Computed values

1. C5H8ClN3 (space group #12): HSE06 electronic permittivity 2.89, refractive index 1.70, birefringence 0.321, reflectance below the gap 0.067, electronic polarisability 14.7 Å³ per formula unit